{"compound": "GeSeS", "space_group": "Pmm2", "system": "hole carriers", "method": "r2SCAN + spin-orbit coupling", "remark": "The undoped crystal's own electrons and holes change the coefficient by 10 μV/K or more up to 10¹⁸ per cm³ at 300 K, up to 10¹⁹ at 600 K and up to 10²⁰ at 900 K, and the second set's often at heavier doping and lower temperature too. Those values, of which some even have their sign reversed, hang on the gap, and on giving electrons and holes the same relaxation time. r2SCAN usually makes a gap too narrow. HSE06 gives these bands a gap of 0.92 eV", "highest power factor over relaxation time (300 K) [×10¹⁰ W/(m K² s)]": 15, "highest power factor over relaxation time (600 K) [×10¹⁰ W/(m K² s)]": 30, "highest power factor over relaxation time (900 K) [×10¹⁰ W/(m K² s)]": 45}